Simulation summary

| Crystal | Symmetry | System | Method | Shortest fluorine-copper distance [Å] | Distance of the fluorine atom from its nominal lattice position [Å] |
|---|---|---|---|---|---|
| Cu | Fm-3m, No. 225 | pair of substitutional Ag and F atoms on the Cu sublattice, 108-site supercell, 2.80 Å apart, on lattice sites 2.53 Å apart, sharing no host neighbours | r2SCAN | 2.22 | 0.40 |